Computed values

compound	symmetry	system	method	calculated band gap [eV]
As2Ga5P4Sb	Cm	-	DFT-PBEsol	0.00
Mo2RuSi6	P-3m1	-	DFT-r2SCAN	0.00
ordered ZrS0.5Se1.5	P3m1	in the Sn2SSe3 lattice	PBE+D3(BJ)	0.36
LiO4Ti2 spinel	-	biaxially strained by +0.75% in the (001) plane	AM05	0.00
OSSn2	P-4m2	in the Pb2OS lattice	HSE06@PBE	0.73
O5SbTa	I4mm	10 GPa	GLLB-SC	4.46
GeSi5	P3m1	2 GPa	HSE06@PBE	1.09
GeS	-	atomically thin sheet, under an in-plane biaxial strain of -1.5%	HSE06@PBE	2.11